Computed values

transition-state theory on optB88-vdW//r2SCAN+rVV10 gives H2 adsorbed on a full inhibitor layer of hexamethyldisilazane (bound by SiMe3(NHSiMe3) + H* → SiC3H9* + SiC3H11N; 2.7 per nm²) on a-Al₂O₃ with a surface OH coverage of 7.2 per nm² (1.11 nm² cell) (remark: r2SCAN+rVV10 missed its lab check on layers' densities and losses; one patch of a glass that a learned potential made; the slab has a lower form) a log10[k_des,mol (s⁻¹)] at 350 °C of 13.1 and a log10[k_des,mol (s⁻¹)] at 450 °C of 13.1.

r2SCAN+rVV10 predicts that the reaction AlMe2(OiPr) → AlMe2* + OiPr* (AlMe2(OiPr) = isopropoxodimethylaluminium) on bare Cu(111) (0.88 nm² cell) (remark: this method missed its lab check on barriers) has a reaction barrier from the adsorbed state of 0.77 eV and a transition-state energy relative to the separated reactants of -0.79 eV.

B3LYP-D4/C-PCM predicts that the second transition state in the aqueous cleavage of the Si-O bond of Si(OSiH3)F2-OSiH3 (a cluster model of SiO2) by water (helped by acetic acid) (3 further explicit waters, etchant at 1 mol/L, associative path; at this point: 2 H transfers) has a Si-O bond distance (bond to the leaving group) of 1.682 angstrom and a magnitude of the imaginary vibrational frequency of 649 cm⁻¹.

scalar-relativistic Hartree-Fock gives the krypton–lanthanum neutral-atom pair in isolation (lowest electronic state found, relative to the separate atoms) (remark: not checked against measurements) an interaction energy at a separation of 2.4 Å of 3.079 eV, an interaction energy at a separation of 2.6 Å of 1.673 eV, an interaction energy at a separation of 2.8 Å of 0.929 eV, an interaction energy at a separation of 3 Å of 0.542 eV, an interaction energy at a separation of 3.25 Å of 0.307 eV and an interaction energy at a separation of 3.5 Å of 0.194 eV.

r2SCAN-D4//PBE0-D3(BJ) gives the gas-phase reaction Bi(NHtBu)3 → Bi(NHtBu)2 + NHtBu (remark: not checked against measurements) a bond dissociation enthalpy at 298 K of 202.6 kJ mol⁻¹.

LAK on r2SCAN geometries gives an In atom (neighbours O at 2.10, 2.13, 2.15 and 2.17 Å; nearest metal Zn at 3.15 Å; 1.93 Å from the defect) with the most spin in its sphere at an O vacancy (charge +1; the missing O was bonded to 2 In, 1 Ga and 1 Zn; nearest metals In at 1.9 Å, Zn at 2.3 Å, In at 2.8 Å, Ga at 3.3 Å and Ga at 3.4 Å) in a-InGaZnO₄ (cooling rate 270 K/ps) (remark: a learned potential made the glass; it may ionize in a larger cell; this form is never the stable one in HSE06) an atomic s spin population ρs in the PAW sphere of 0.153 electrons, a np↑ − np↓ within the atomic PAW sphere of 0.082 electrons and a nd↑ − nd↓ in the atom's PAW sphere of 0.001 electrons.

DFT (r2SCAN) predicts that scandium-doped HfO₂ in the polar Pca2_1 phase, Sc on 12.5% of cation sites with compensating V_O on 3.12% of O sites ((111) film at +2% biaxial strain, one quasi-random Hf28Sc4O62 cell) (remark: not checked against measurements) has a mean static relative permittivity at constant strain of 24.3, a low-frequency dielectric constant along the growth direction at constant strain of 22.7, an average high-frequency dielectric constant ε∞ of 4.62, a static dielectric constant along the long a axis at fixed strain of 21.0, an ε22^S (static) of 24.6 and a polar-axis (c) static dielectric constant, strain-clamped of 27.4.

PBEsol + non-self-consistent spin-orbit coupling on rescaled r2SCAN geometries predicts that a free-standing 1.72 nm thick (100) film of TaAs (tantalum arsenide) (I4₁md, tetragonal) (10 atomic layers, 300 K, current along [010]) (remark: not checked against measurements) has a G_ball/W of 2.68 G₀/nm, a conductance per unit cross-section in the ballistic limit of 0.121 ×10¹⁵ S/m², a (G_bal/A)/(G_bal/A)_bulk of 3.68 and a conductivity normalised by its bulk value at the same constant τ of 2.01.

DFT (r2SCAN) gives polar orthorhombic (Pca21) HfO2 with Gd on 12.5% of the cation sites and compensating vacancies on 3.12% of the O sites (stress-free, one quasi-random Hf28Gd4O62 cell) (remark: not checked against measurements) a bulk modulus K (VRH) of 203 GPa and a Hill-averaged shear modulus of 92 GPa.

DFT (r2SCAN) gives Mg at the Ga position neighboring a Ga self-interstitial in β-gallium(III) oxide (C2/m, monoclinic) (charge +2, on the Ga site with 4 O at 1.84 to 1.87 Å and the Ga site with 6 O at 1.94 to 2.07 Å) a mean Bader charge per atom for 2 O atoms lying 3.2 Å from the defect center of -1.36 e, a mean Bader charge per atom for 2 O atoms lying 3.3 Å from the defect center of -1.31 e, an O Bader charge (one atom, 4.1 Å from the defect center) of -1.33 e, a Ga Bader charge (one atom, 4.2 Å from the defect center) of 1.87 e and an O Bader charge (one atom, 4.2 Å from the defect center) of -1.37 e.

rev-vdW-DF2 gives Al(C₂H₅)I on Al-terminated Al₃Ti(110) (remark: this method missed its lab check) a formation energy referenced to solid Al and gas-phase CH₄, HI and H₂ of -0.99 eV.

r2SCAN+rVV10 predicts that SiMe3(NMe2) adsorbed on amorphous Si2N2O with 1.7 NH2, 3.4 OH and 3.4 NH per nm² (coverage 0.85 per nm², intact) (remark: one small patch, and a learned potential made the glass; the surface is metastable, as it has a lower form) has an energy cost of deforming the surface to its adsorbed geometry of 0.15 eV, an adsorbate preparation energy of 0.03 eV, an interaction energy between the deformed adsorbate and the deformed surface of -0.98 eV and a nonlocal correlation contribution to the adsorption energy (dispersion) of -0.41 eV.

r2SCAN-D4//ωB97X-D3(BJ) gives gaseous RuH(CO)⁺ (triplet, cation of: carbonylhydridoruthenium) (remark: the singlet is spin-contaminated, so the true gap is probably about twice this) a relative electronic energy of the singlet (triplet = 0) of 0.25 eV.

transition-state theory on ωB97M-V//r2SCAN+rVV10 predicts that the reaction B(CH3)3(g) → B(CH3)2* + CH3* (dissociative adsorption) at two neighbouring rebonded atoms at a step's foot (bare Si and bare Si) on stepped silicon (001)-(2×1) surface, rebonded SB edge structure, all other surface sites capped by H (4.73 nm² cell) (remark: r2SCAN+rVV10 missed its lab check on barriers) has a log rate (base 10, s⁻¹ per free site) with the gas at 1 Torr as the initial state, at 400 °C of 4.3, a log rate (base 10, s⁻¹ per free site) with the gas at 1 Torr as the initial state, at 600 °C of 3.4, a log rate (base 10, s⁻¹ per free site) with the gas at 1 Torr as the initial state, at 800 °C of 2.8, a log rate (base 10, s⁻¹ per free site) with the gas at 1 Torr as the initial state, at 1000 °C of 2.5, a common logarithm of the rate constant in s⁻¹ for the adsorbed reactant to cross the barrier at 400 °C of 11.8 and a common logarithm of the rate constant in s⁻¹ for the adsorbed reactant to cross the barrier at 600 °C of 12.0.

CCSD(T)//ωB97X-D3(BJ) gives the ionizing collision of an electron with a free GeH₂ molecule producing GeH + H⁺ + 2e (remark: not checked against measurements) a 0 K thermochemical limit for the reaction of 16.53 eV.

detailed balance with unit sticking on rev-vdW-DF2 predicts that the SiH₂Br₂ adsorbate on a Si/Ti-terminated (131) slab of C54-type TiSi₂ (bulk axes a < b < c) (remark: this method missed its lab check on binding energies; an adsorbate has partly split; some starts fell apart, so it may be short-lived) has a desorption rate constant at 200 °C, log10(k/s⁻¹) of -4.0, a desorption rate constant at 300 °C, log10(k/s⁻¹) of -0.4 and a desorption rate constant at 400 °C, log10(k/s⁻¹) of 2.1.

DD-PBE0 + transition-state theory with r2SCAN prefactors predicts that V_O containing one H in amorphous In_10Ga_1Zn_1O_x (mean over sites) (remark: a learned potential made the glass; not checked against measurements; in r2SCAN it would probably ionise first at some sites) has a lg(k/s⁻¹) for the lowest-barrier H jump from metal to metal at 100 °C in charge state +1 of -8.6, a lg(k/s⁻¹) for the lowest-barrier H jump from metal to metal at 250 °C in charge state +1 of -2.3 and a lg(k/s⁻¹) for the lowest-barrier H jump from metal to metal at 400 °C in charge state +1 of 1.2.

RPBE on r2SCAN geometries gives a recoiling Ge atom in SiGe (F-43m, cubic) (bonded to 4 Si, 144-atom cell at 0 K, kicked about 3° off [111], 68° from pointing at a bonded neighbour, on a line that passes 2.1 Å from the Si atom 4.1 Å ahead, one trajectory after a recoil of 13.1 eV) (remark: not checked against measurements) a highest potential energy of any trajectory frame, referenced to the ideal crystal of 8.71 eV.

ωB97M-V//ωB97X-D3(BJ) gives dissociative electron capture by TiF₂(OH) in the gas phase giving TiF₂ + OH⁻ (remark: not checked against measurements) a 0 K thermochemical limit for the reaction of 3.42 eV.

B3LYP-D4/C-PCM predicts that the second transition state in the aqueous cleavage of the Ge-Ge bond of GeH(SiH3)2-GeH3 (a cluster model of SiGe) by water (3 further explicit waters, in pure water, direct path with no adduct; at this point: H transfer) has a Ge–Ge_LG distance (LG: leaving group) of 4.120 angstrom and a magnitude of the imaginary vibrational frequency of 834 cm⁻¹.

DFT-LDA predicts that a bilayer of α-In2Se3-type In2S3 (fourfold side down) on α-In2Se3-type In2S3 (fourfold side up) in AcBbA BaAcB stacking (sites lettered from the bottom, anions in capitals) (remark: not checked against measurements; a layer's own planes slip at some shifts, so it may keep its form only by symmetry) has an absolute VBM position (referenced to the vacuum above) of -7.170 eV and an EC − E_vac,top of -6.239 eV.

DD-r2SCAN gives Tc at the Hf position in baddeleyite-type hafnia (net spin 0 μB at charge +3 and 1 μB at charge +2) (remark: such values missed their lab check) a vertical emission energy for radiative electron capture at charge state +3 of 4.94 eV.

BEEF-vdW on rev-vdW-DF2 geometries gives an ordered monolayer of the carboxylic acid C7H6O2 (R-COOH → RCOO* + H*, R = phenyl, H* on a surface anion) on ZrO₂(-111) (monoclinic, clean surface) (2.25 molecules per nm², 1 per cell) (remark: this kind of calculation missed its lab check; such changes were mostly too negative) a coating-induced work function change Δφ from the vacuum level shift under flat-band conditions of -0.85 eV.

scalar-relativistic r2SCAN predicts that the antimony–lutetium neutral-atom pair in isolation (lowest electronic state found, head-on collision, by centre-of-mass energy) (remark: not checked against measurements) has a distance of closest approach r0 at E = 1 eV of 2.076 angstrom, a distance of closest approach r0 at E = 3 eV of 1.981 angstrom, a distance of closest approach r0 at E = 10 eV of 1.785 angstrom, a distance of closest approach r0 at E = 30 eV of 1.537 angstrom, a distance of closest approach r0 at E = 100 eV of 1.243 angstrom and a distance of closest approach r0 at E = 300 eV of 0.980 angstrom.

HSE06-D3(BJ)//r2SCAN+rVV10 predicts that the etch step (*N)3Si(NH2) + HF(g) → (*N)2SiF(NH2) + *NH (HF breaking the Si-N back bond, with a neighbouring group of the surface as the proton's relay) on β-Si3N4(10-10) with 4.5 NH2 and 4.5 NH per nm² (1.32 nm² cell) has a theoretical E_gap (thin slab, incl. surface states, before reaction) of 4.68 eV, an E_HOMO − E_vac of the slab before reaction of -5.51 eV, a lowest unoccupied orbital energy of the initial slab on the absolute vacuum scale of -0.84 eV and a theoretical Eg of the thin slab with adsorbed products, surface states included of 4.50 eV.

optB86b-vdW on r2SCAN geometries predicts that Ni at the Mo position in MoN (molybdenum mononitride) (Pnma, orthorhombic) (rich limits set by the pure elements or spontaneous vacancies, ignoring other compounds) (remark: not checked against measurements; the perfect host can distort, which makes this less sure) has a Ni impurity formation energy in the Mo-rich limit, referenced to bulk Ni of 1.90 eV and a Ni impurity formation energy in the N-rich limit, referenced to bulk Ni of 0.82 eV.

PBEsol on HSE06 geometries gives N on O's site in α-quartz GeO2 (P3121) (charge 0, spin 1/2, about C1 symmetry, nucleus: N with 2 Ge at 1.82 to 1.83 Å, part of the defect and with the most spin) (remark: the sign means little, as η is near 1) a ¹⁴N NQCC of 4.00 MHz.

r2SCAN + T-matrix and Boltzmann transport gives C on B's site in BN (F-43m) (charge +1, no free-carrier scattering, 1e20 defects/cm³) (remark: this method missed its lab check on dopants that give free carriers; the defect's scattering is probably a little low) a lattice contribution to thermal conductivity at 300 K including boundary scattering with Lb = 20 nm of 66.0 W/(m K), a lattice contribution to thermal conductivity at 300 K including boundary scattering with Lb = 100 nm of 206 W/(m K) and a lattice contribution to thermal conductivity at 300 K including boundary scattering with Lb = 1000 nm of 499 W/(m K).

harmonic transition-state theory on rev-vdW-DF2 gives CH₃NCH* → CH₂NCH* + H* on the N-terminated ε-TaN(10-11) surface (remark: this method missed its lab check on barriers) a log₁₀ of the forward rate constant kf (s⁻¹) at 200 °C of 0.9, a log₁₀ of the forward rate constant kf (s⁻¹) at 300 °C of 2.9, a log₁₀ of the forward rate constant kf (s⁻¹) at 400 °C of 4.3 and a log₁₀(k_−1/s⁻¹), reverse step, per site with θ = 1 for each reacting adsorbate, T = 300 °C of -1.9.

LAK on r2SCAN geometries predicts that an O atom (bonded to 2 Ga and 1 Zn; 2.98 Å from the defect) at an O vacancy (charge 0; the missing O was bonded to 1 In, 2 Ga and 1 Zn; nearest metals Ga at 1.6 Å, Ga at 1.7 Å, Zn at 1.8 Å, In at 2.8 Å and Ga at 3.2 Å) in amorphous In-Ga-Zn oxide (In:Ga:Zn = 1:3:6) (remark: such values missed their lab check; a learned potential made the glass) has a C_Q(¹⁷O) of 4.51 MHz.

r2SCAN-D4//ωB97X-D3(BJ) gives the gas-phase dissociative ionization e⁻ + Mo(SiMe3)F5 → MoF5 + SiMe3⁺ + 2 e⁻ (remark: not checked against measurements; the neutral has a lower form) a 0 K thermochemical limit for the reaction of 7.82 eV.

ωB97M-V without VV10//ωB97X-D3(BJ) gives gaseous NbF5(CO) (name: carbonylpentafluoroniobium) (remark: not checked against measurements) an isotropic static electronic polarizability of 8.03 Å3.